NiScAs (F-43m, #216), temperature: 300, bands: hse06, carriers: holes, doping: 19
functional: strained cells' stresses (r²SCAN)
P-wave modulus M as provided to AMSET: 228 GPa

MgSb2I2 (P-3m1, #164), temperature: 600, bands: hse06, carriers: holes, doping: 19
functional: strained cells' stresses (r²SCAN+rVV10)
P-wave modulus M as provided to AMSET: 35 GPa